Computed values

Compound  Space group  Theory  Result  measured
NaMo(SO₄)₂  P-3, no. 147  r²SCAN+U  mean Bader atomic volume of sodium 10.3 Å³; mean Bader atomic volume of molybdenum 12.6 Å³; mean Bader atomic volume of sulfur 3.5 Å³; mean Bader atomic volume of oxygen 15.4 Å³  -
Pt$_2$Rh$_7$Fe$_2$  #2  r²SCAN  magnetization M 0.00 μB/atom  -
PdRh$_2$Si$_2$  #127  r²SCAN  ε″ (interband, 3 eV) 8.8; ε″ (interband, 5 eV) 9.0  -
BiPbKSe$_3$  #11  HSE06  calculated bandgap energy 1.46 eV  BiPbKSe3 (cubic, Fm-3m): band gap = 0.58 eV
La4AsP3  Cmmm  r²SCAN+rVV10  position of the reflectivity dip 480 nm; R$_{min}$ at the reflectivity dip 29 %  -
CaAgSb  P-62m  r²SCAN  formation enthalpy -0.81 eV/atom  -
PbRb$_2$Cl$_2$F$_4$  #139  r²SCAN+rVV10  number of 3p electrons per chlorine atom in filled states 5.5; occupied Cl 3p band center relative to the valence band maximum -0.31 eV; number of 2p electrons per fluorine atom in filled states 5.6; occupied F 2p band center relative to the valence band maximum -1.53 eV  -
ScCuKCl$_6$  #5  r²SCAN+rVV10  average electron effective mass 8.70 m_0  -
Zn$_3$Pd$_4$Si  #139  r²SCAN  minimum Pd–Si interatomic distance 2.58 Å; minimum Pd–Zn interatomic distance 2.58 Å  -
ZrPd2Au6  C2/m  r²SCAN  minimum Zr–Pd interatomic distance 2.83 Å; minimum Pd–Au interatomic distance 2.84 Å; shortest Au–Au distance 2.85 Å  -
Al$_3$AuRhNiZr$_3$  #174  r²SCAN  ε″ (interband, 0.5 eV) 21; ε″ (interband, 0.75 eV) 30; ε″ (interband, 1 eV) 41; ε″ (interband, 1.25 eV) 35; ε″ (interband, 1.5 eV) 30; ε″ (interband, 2 eV) 23  -
LaSi$_2$  #191  r²SCAN  ⟨q$_{Bader}$⟩(La) 1.41 e; ⟨q$_{Bader}$⟩(Si) -0.71 e  -